DFT results

crystal; space group; case; method; density of states within about 0.4 eV of the Fermi level [states/eV per atom]
Nb2WMoSe8; Pmm2; +1% biaxial strain in the (010) plane, other dimensions held; r2SCAN+D3(BJ); 0.482
Ni3B; Pnma; at 6 GPa; LDA; 0.801